Simulation summary

O vacancy with added N near the amorphous Al2O3/amorphous InGa3Zn2O8 interface, 0.8 Å into the amorphous InGa3Zn2O8 from interface 2 by TASK (remark: one site in one model; a metastable level in HSE06; the same calculation in HSE06 missed its lab check) -> transition level above valence band of amorphous InGa3Zn2O8 (+1/0) 1.19 eV, transition level above valence band of amorphous InGa3Zn2O8 (0/-1) 1.49 eV